DFT results

Calculations on the reaction CHOH* → HCO* + H* on Si-terminated HfSi(210) (axes b < c < a) with harmonic transition-state theory on r²SCAN+rVV10//rev-vdW-DF2 (remark: the same calculation in rev-vdW-DF2 missed its lab check on barriers) yield a log10 of the forward rate constant in s⁻¹ (200 °C) of 5.7, a log10 of the forward rate constant in s⁻¹ (300 °C) of 7.0, a log10 of the forward rate constant in s⁻¹ (400 °C) of 7.9 and a log10 of the backward rate constant in s⁻¹ (300 °C, per site at unit coverages) of 1.8. Calculations on cyclo[CCH(O)CH2CH2CHCHCH2CH2]_ads → cyclo[CCH(O)CH2CH2CCHCH2CH2]_ads + H_ads at the rhodium (100) surface with harmonic transition-state theory on RPBE//rev-vdW-DF2 yield a log10 of the forward rate constant in s⁻¹ (200 °C) of 10.1, a log10 of the forward rate constant in s⁻¹ (300 °C) of 10.6, a log10 of the forward rate constant in s⁻¹ (400 °C) of 11.0 and a log10 of the backward rate constant in s⁻¹ (300 °C, per site at unit coverages) of 8.1. With harmonic transition-state theory on optB88-vdW//rev-vdW-DF2, we obtain for the reaction H2* → 2 H* on Ir(211) precovered with 2.2 acac per nm² (1.82 nm² cell, acac: acetylacetonate) (remark: the same calculation in rev-vdW-DF2 missed its lab check on clean surfaces' barriers; it may split as it lands; the saddle is mainly another motion than the bond's breaking) a log10 of the forward rate constant in s⁻¹ (200 °C) of 9.2, a log10 of the forward rate constant in s⁻¹ (300 °C) of 9.6 and a log10 of the forward rate constant in s⁻¹ (400 °C) of 9.9. With harmonic transition-state theory on RPBE//rev-vdW-DF2, we obtain for the elementary step CH2C* → CH2* + C* on RuAl(110) with mixed Al/Ru termination a log10 of the forward rate constant in s⁻¹ (200 °C) of -5.6, a log10 of the forward rate constant in s⁻¹ (300 °C) of -2.4, a log10 of the forward rate constant in s⁻¹ (400 °C) of -0.1 and a log10 of the backward rate constant in s⁻¹ (300 °C, per site at unit coverages) of -0.9. Calculations on H loss from adsorbed CHC to give C2* and H* on Al/Rh-terminated RhAl(110) with 15.8 atoms/nm² of predeposited Al (1.01 nm² of surface per periodic cell) with harmonic transition-state theory on rev-vdW-DF2 (remark: this method missed its lab check on clean surfaces' barriers; the surface itself rearranges; an adsorbed state may be short-lived) yield a log10 of the forward rate constant in s⁻¹ (200 °C) of -1.8, a log10 of the forward rate constant in s⁻¹ (300 °C) of 0.9 and a log10 of the forward rate constant in s⁻¹ (400 °C) of 2.8. With harmonic transition-state theory on optB88-vdW//rev-vdW-DF2, we obtain for the reaction Ru(Me-amd)2(CO)2* → Ru(Me-amd)2(CO)* + CO* on Ru(10-15) precovered with 10.6 B per nm² (1.69 nm² cell, Me-amd: N,N'-dimethylacetamidinate) (remark: the same calculation in rev-vdW-DF2 missed its lab check on clean surfaces' barriers; the surface itself rearranges; a bond is so stretched that an adsorbate may be little more than its pieces; the barrier may be far too high, as the path may not begin at the reactant's lowest pose; the saddle has no imaginary mode on a rigid slab; the search may have missed a lower arrangement of the layer; may be too fast, as any rise to the separated fragments isn't counted) a log10 of the forward rate constant in s⁻¹ (200 °C) of 8.1, a log10 of the forward rate constant in s⁻¹ (300 °C) of 8.9 and a log10 of the forward rate constant in s⁻¹ (400 °C) of 9.4. Calculations on the reaction Al(CH3CH(CH2)CH3)3I* → Al(CH3CH(CH2)CH3)2I* + CH3CH(CH2)CH3* on Al/Cu-terminated θ-CuAl2(101) with harmonic transition-state theory on optB88-vdW//rev-vdW-DF2 (remark: the same calculation in rev-vdW-DF2 missed its lab check on barriers; an earlier saddle may be higher; only an estimate, as no saddle converged) yield a log10 of the forward rate constant in s⁻¹ (200 °C) of 8.7, a log10 of the forward rate constant in s⁻¹ (300 °C) of 9.4, a log10 of the forward rate constant in s⁻¹ (400 °C) of 9.8 and a log10 of the backward rate constant in s⁻¹ (300 °C, per site at unit coverages) of 4.5. Calculations on the reaction ScCl3* + Si* → ScCl2* + SiCl* on Sc/Si-terminated ScSi(010) (axes c < a < b) with harmonic transition-state theory on r²SCAN+rVV10//rev-vdW-DF2 (remark: the same calculation in rev-vdW-DF2 missed its lab check on barriers; close to its periodic image, so may depend on the cell's size) yield a log10 of the forward rate constant in s⁻¹ (200 °C, per site at unit coverages) of -17.2, a log10 of the forward rate constant in s⁻¹ (300 °C, per site at unit coverages) of -12.0 and a log10 of the forward rate constant in s⁻¹ (400 °C, per site at unit coverages) of -8.2. With harmonic transition-state theory on r²SCAN+rVV10//rev-vdW-DF2, we obtain for the reaction Al(CH3CH(CH2)CH3)3Cl* + NiCl* → Al(CH3CH(CH2)CH3)2Cl* + Ni(CH3CH(CH2)CH3)Cl* on Al-terminated Ni2Al3(10-11) (remark: the same calculation in rev-vdW-DF2 missed its lab check on barriers; the saddle is only one stage's, and another may be higher; DFT didn't follow the whole path; the saddle is mainly another motion than the bond's breaking) a log10 of the forward rate constant in s⁻¹ (200 °C, per site at unit coverages) of 5.1, a log10 of the forward rate constant in s⁻¹ (300 °C, per site at unit coverages) of 6.4, a log10 of the forward rate constant in s⁻¹ (400 °C, per site at unit coverages) of 7.3 and a log10 of the backward rate constant in s⁻¹ (300 °C, per site at unit coverages) of -0.1. Calculations on the reaction SiIOCH(CH2N(CH3)2)(CH3)* → dmap* + SiI* on Ni/Si-terminated NiSi(010) (axes b < a < c) (dmap: 1-dimethylamino-2-propoxide) with harmonic transition-state theory on r²SCAN+rVV10//rev-vdW-DF2 (remark: the same calculation in rev-vdW-DF2 missed its lab check on barriers; the saddle has no imaginary mode on a rigid slab) yield a log10 of the forward rate constant in s⁻¹ (200 °C) of 10.5, a log10 of the forward rate constant in s⁻¹ (300 °C) of 10.7, a log10 of the forward rate constant in s⁻¹ (400 °C) of 10.9 and a log10 of the backward rate constant in s⁻¹ (300 °C, per site at unit coverages) of 8.0. Calculations on the elementary step Co(cyclo[CCHCHCHCH])(ads) → Co(ads) + cyclo[CCHCHCHCH](ads) on the Co(0001) surface with harmonic transition-state theory on RPBE//rev-vdW-DF2 (remark: an adsorbate's ring lies on the surface, and has nearly left its metal; the saddle has no imaginary mode on a rigid slab) yield a log10 of the forward rate constant in s⁻¹ (200 °C) of 5.0, a log10 of the forward rate constant in s⁻¹ (300 °C) of 6.3 and a log10 of the forward rate constant in s⁻¹ (400 °C) of 7.3. Calculations on the reaction MoI4* → MoI3* + I* on Mo(110) precovered with 14.3 Zn per nm² (1.12 nm² cell) with harmonic transition-state theory on RPBE//rev-vdW-DF2 (remark: may be too fast, as any rise to the separated fragments isn't counted) yield a log10 of the forward rate constant in s⁻¹ (200 °C) of 9.6, a log10 of the forward rate constant in s⁻¹ (300 °C) of 10.1, a log10 of the forward rate constant in s⁻¹ (400 °C) of 10.5 and a log10 of the reaction probability per collision from the gas (300 °C) of -1.2. Calculations on dissociation of adsorbed SiH4 into adsorbed SiH3 and adsorbed H on Ni-terminated δ-Ni2Si(100), axes ordered b < a < c, at a CO precoverage of 5.7 nm⁻² (1.05 nm² of surface per periodic cell) with harmonic transition-state theory on rev-vdW-DF2 (remark: this method missed its lab check on clean surfaces' barriers; the layer rearranges into a higher form than its reference, and a lower one may exist; it may split as it lands; no saddle was found on the path) yield a log10 of the forward rate constant in s⁻¹ (200 °C) of 12.7, a log10 of the forward rate constant in s⁻¹ (300 °C) of 12.8 and a log10 of the forward rate constant in s⁻¹ (400 °C) of 12.9. With harmonic transition-state theory on r²SCAN+rVV10//rev-vdW-DF2, we obtain for the reaction Al(N(CH3)2)2I* → Al(N(CH3)2)I* + N(CH3)2* on Al-terminated D023-ZrAl3(110) (remark: the same calculation in rev-vdW-DF2 missed its lab check on barriers) a log10 of the forward rate constant in s⁻¹ (200 °C) of 6.0, a log10 of the forward rate constant in s⁻¹ (300 °C) of 7.3, a log10 of the forward rate constant in s⁻¹ (400 °C) of 8.2, a log10 of the backward rate constant in s⁻¹ (300 °C, per site at unit coverages) of 3.1 and a log10 of the reaction probability per collision from the gas (300 °C) of 0.0. Calculations on the reaction Si2Cl6* → 2 SiCl3* on Mo/Si-terminated tetragonal MoSi2(110) with harmonic transition-state theory on RPBE//rev-vdW-DF2 (remark: the barrier may be too low, as DFT didn't follow the whole path; it probably has a faster way to split) yield a log10 of the forward rate constant in s⁻¹ (200 °C) of 8.6, a log10 of the forward rate constant in s⁻¹ (300 °C) of 9.3, a log10 of the forward rate constant in s⁻¹ (400 °C) of 9.8, a log10 of the backward rate constant in s⁻¹ (300 °C, per site at unit coverages) of -0.3 and a log10 of the reaction probability per collision from the gas (300 °C) of -8.1. With harmonic transition-state theory on RPBE//rev-vdW-DF2, we obtain for the reaction Al(C2H5)2(EtCp)* → Al(C2H5)2* + (EtCp)* on Al-terminated NiAl(100) (remark: an adsorbate's ring lies on the surface, and has nearly left its metal) a log10 of the forward rate constant in s⁻¹ (200 °C) of 7.1, a log10 of the forward rate constant in s⁻¹ (300 °C) of 8.2 and a log10 of the forward rate constant in s⁻¹ (400 °C) of 9.0.